DFT results

According to r2SCAN+rVV10, CaSnO3(10-14) [R-3] on top of BP(110) [F-43m] has a separation work of 1.80 J m⁻², a shortest distance across the interface of 1.47 Å and an interfacial dipole of -1.37 eV.

At the r2SCAN+rVV10 with HSE06 band edges level, Si2N2O(100) [Cmc2_1] with a Re(0001) [P6_3/mmc] overlayer (remark: this method failed a lab check: a barrier's change between two metals on one substrate) shows an electron injection barrier of 3.80 eV and a hole injection barrier of 2.85 eV.

At the r2SCAN with hybrid band edges level, amorphous Al0.5La0.5O0.91N0.39 on GaN (remark: a learned potential made the glass) shows a VBO (GaN relative to Al0.5La0.5O0.91N0.39) of -0.426 eV.

At the r2SCAN+rVV10 level, Al(100) [Fm-3m] on top of BaSiO3(001) [P2_12_12_1] shows a shortest distance across the interface of 1.83 Å and an interfacial dipole of 2.83 eV.

According to r2SCAN+rVV10, Cmce CoGe2(111) on Fm-3m Ir(100), fit 2 has a separation work of 4.60 J m⁻², a shortest distance across the interface of 2.40 Å and a V_CPD of -1.08 eV.

According to r2SCAN+rVV10 with HSE06 band edges, R-3 Ba2BiSbO6(10-14) on P63/mmc MoSe2(0001), fit 2 has a VBO (Ba2BiSbO6 relative to MoSe2) of -0.353 eV and a CBO (Ba2BiSbO6 relative to MoSe2) of 0.947 eV.

At the r2SCAN+rVV10 with HSE06 band edges level, ZnS(0001)A [P6_3mc] [4H polytype] with a Ge2Sb2Te5(0001) [P-3m1] overlayer shows a VBO (Ge2Sb2Te5 relative to ZnS) of 2.07 eV and a CBO (Ge2Sb2Te5 relative to ZnS) of -1.04 eV.

At the r2SCAN+rVV10 with HSE06 band edges level, WSe2/PtTeSe bilayer (remark: this method failed a lab check: barrier for holes) shows a VBO (PtTeSe relative to WSe2) of -0.332 eV.

According to r2SCAN+rVV10, Al(110) [Fm-3m] on top of InPO4(112) [Cmcm] (remark: this method failed a lab check: work of separation) has a separation work of 1.65 J m⁻².

At the r2SCAN+rVV10 level, TiSi2(001) [Cmcm] on top of CaTa4O11(11-22) [P6_322] shows a shortest distance across the interface of 1.73 Å and an interfacial dipole of 0.487 eV.

According to r2SCAN+rVV10, TiSi(210) [Pnma] on top of ScAlN2(010) [Pmc2_1] [wurtzite (10-10)] (remark: this method failed a lab check: work of separation) has a separation work of 2.16 J m⁻².

At the r2SCAN+rVV10 level, R3m Ga3PO7(11-20) on Fm-3m CaF2(111) shows a separation work of 1.11 J m⁻², a shortest distance across the interface of 1.84 Å and an interfacial dipole of 1.25 eV.

According to r2SCAN+rVV10, ScAs(100) [Fm-3m] on top of Ru(0001) [P6_3/mmc], lattice match 2 has a separation work of 2.83 J m⁻², a shortest distance across the interface of 2.47 Å and a V_CPD of -0.792 eV.

According to r2SCAN+rVV10 with HSE06 band edges, Co(0001) on HfSiO4(100) (zircon structure) has an electron injection barrier of 2.69 eV.

At the r2SCAN+rVV10 level, NdS(100) [Fm-3m] on top of RbLuSe2(10-11) [R-3m] (remark: this method failed a lab check: work of separation) shows a separation work of 0.392 J m⁻².

At the r2SCAN+rVV10 with HSE06 band edges level, P42/mbc PdSe(001) on I4/mmm K2HgO2(001) shows a VBO (PdSe relative to K2HgO2) of 1.07 eV and a CBO (PdSe relative to K2HgO2) of -1.31 eV.

At the HSE06 with r2SCAN's spin-orbit shift level, PtSeTe/ZrNBr bilayer shows a calculated band gap of ZrNBr of 2.58 eV and a calculated band gap of PtSeTe of 1.13 eV.

At the r2SCAN+rVV10 level, BaSiF6(11-20) [R-3m] on top of InSe(0001) [R3m] shows a separation work of 0.194 J m⁻², a shortest distance across the interface of 2.97 Å and an interfacial dipole of 0.222 eV.

According to r2SCAN+rVV10, ZnCl2(010) [Pna2_1] on top of C(110) [Fd-3m] has a shortest distance across the interface of 1.81 Å.

At the r2SCAN+rVV10 level, P-3m1 Nd2O2Se(01-11) on F-43m InSb(110) shows a separation work of 0.320 J m⁻², a shortest distance across the interface of 2.29 Å and an interfacial dipole of -0.830 eV.

At the r2SCAN+rVV10 with HSE06 band edges level, Ba2ZnAs2(110) [Ibam] with a CaF2(111) [Fm-3m] overlayer shows a VBO (CaF2 relative to Ba2ZnAs2) of -6.97 eV and a CBO (CaF2 relative to Ba2ZnAs2) of 1.41 eV.

According to r2SCAN+rVV10, PbZrO3(001) [Pbam] on top of CuGaSe2(101) [I-42d] has a separation work of 0.966 J m⁻², a shortest distance across the interface of 1.88 Å and an interfacial dipole of -1.72 eV.

At the r2SCAN+rVV10 level, InSe(0001) [R3m] on top of KNdTe2(10-11) [R-3m], lattice match 2 shows a separation work of 0.202 J m⁻², a shortest distance across the interface of 3.28 Å and an interfacial dipole of 0.456 eV.

According to r2SCAN+rVV10, P-3m1 CaMg2Bi2(0001) on Pm-3m BaSnO3(100), fit 2 has a separation work of 1.97 J m⁻², a shortest distance across the interface of 2.07 Å and an interfacial dipole of 0.274 eV.